{"compound": "Li2PtPoO6", "space_group": "Pnn2", "method": "HSE06", "calculated band gap [eV]": 1.64}
{"compound": "BiIn2S4", "space_group": "P4/nnc", "method": "HSE06", "calculated band gap [eV]": 2.70}
{"compound": "Fr3Pb2F7", "space_group": "I4/mmm", "method": "HSE06", "calculated band gap [eV]": 4.23}
{"compound": "langasite-type Ba3Ga3TaSi2O14", "method": "GW (G₀W₀@r2SCAN)", "calculated band gap [eV]": 6.45}